At the r2SCAN level, In₂CaAs₂ (No. 194) shows a bulk modulus of 53 GPa.
According to SevenNet-0 (machine-learned potential), LuLa₅As₆ (No. 12) has a bulk modulus of 64 GPa.
According to PET-OMat-S (machine-learned potential), CuNiPtSc (No. 47) has a bulk modulus of 152 GPa.
At the PBEsol level, PtTi₃ (No. 63) (using the Hf₃Pt cell parameters) shows a bulk modulus of 47 GPa.
According to MACE-MPA-0 (machine-learned potential), CrCuRbTe₂ (No. 119) has a bulk modulus of 22 GPa.
At the PBEsol level, ZnPtHfMg (No. 111) shows a bulk modulus of 130 GPa.
According to r2SCAN, CuTlTe2 (P-4m2) has a bulk modulus of 44 GPa.
At the MACE-MPA-0 (machine-learned potential) level, Na₂CsSb (No. 225) shows a bulk modulus of 16 GPa.
According to PBEsol, Zn₃PtBa (No. 221) has a bulk modulus of 72 GPa.
According to r2SCAN, SnIn₂MgN₄ (No. 121) (using the MgIn₂GeN₄ cell parameters) has a bulk modulus of 192 GPa.
According to PBEsol, Hg₃MgS₂Se₂ (No. 42) has a bulk modulus of 54 GPa.
At the PET-OMat-S (machine-learned potential) level, LiTaO3 (Pm-3m) shows a bulk modulus of 197 GPa. When LiTaO3 (R3c) is measured, the bulk modulus is 124.6 GPa (single crystal, 298 K, constant E, Reuss value from measured single-crystal elastic constants).
At the PET-OMat-S (machine-learned potential) level, Zn₅CdSTe₃Se₂ (No. 6) shows a bulk modulus of 47 GPa.
According to MACE-MPA-0 (machine-learned potential), Co₃SrO₄ (No. 123) has a bulk modulus of 66 GPa.
According to MACE-MPA-0 (machine-learned potential), HgCu₃Au₄ (No. 139) (using the Au₄Cu₃Zn cell parameters) has a bulk modulus of 168 GPa.
At the PET-OMat-S (machine-learned potential) level, CoNi12Ag3 (P4/mmm) shows a bulk modulus of 174 GPa.
At the EAM (force field) level, PtCo₅MoTa (No. 5) shows a bulk modulus of 175 GPa.
According to SevenNet-0 (machine-learned potential), GaIn₅P₃Sb₃ (No. 156) has a bulk modulus of 40 GPa.
At the PBEsol level, Hg₂MgSTe₂ (No. 156) shows a bulk modulus of 43 GPa.
At the rev-vdW-DF2 level, NbWS₄ (No. 187) shows a bulk modulus of 57 GPa.
According to r2SCAN, Mg₆Ba₅ (No. 187) has a bulk modulus of 17 GPa.
According to PBEsol, Cu₄RuTa (No. 216) has a bulk modulus of 226 GPa.
According to MACE-MPA-0 (machine-learned potential), SrHOBr (P63mc) has a bulk modulus of 35 GPa.
At the MACE-MPA-0+D3(BJ) (machine-learned potential) level, NiSrTeO₆ (No. 149) shows a bulk modulus of 101 GPa.